r2SCAN+rVV10 run on bare bixbyite In2O3(111), ligand transfer O* + Htfac → O-H* + tfac* (tfac = trifluoroacetylacetonate), which hands tfac to a top In atom (originally bonded to 5 O), 1.78 nm² cell finished: bond distance of the new O–In bond in the final state = 2.33 Å, bond distance of the new H–O bond in the final state = 0.99 Å
r2SCAN+rVV10 run on InF₃ (011̄2) surface, ligand transfer F* + Sn(acac)2 → acac* + SnF(acac), which hands acac to a top In atom (originally bonded to 6 F), surface unit cell of 1.17 nm² finished: bond distance of the new O–In bond in the final state = 2.12 Å